DFT results

r²SCAN gives ordered NaTa$_{0.5}$Nb$_{0.5}$O$_{3}$ (R3) a crystallographic density D$_{x}$ of 5.807 g/cm³, a mean NN distance of 2.005 Å, a unit-cell parameter a of 5.485 Å, a unit-cell parameter c of 13.69 Å and an average distance from the Na site to its 6 nearest neighbors of 2.473 Å.

r2SCAN+rVV10 predicts that ordered PbS$_{0.5}$Se$_{0.5}$ (P4/nmm) has a crystallographic density D$_{x}$ of 7.880 g/cm³, a mean NN distance of 2.979 Å, a unit-cell parameter a of 4.275 Å, a unit-cell parameter c of 12.12 Å and an average distance from the Pb site to its 3 nearest neighbors of 3.005 Å.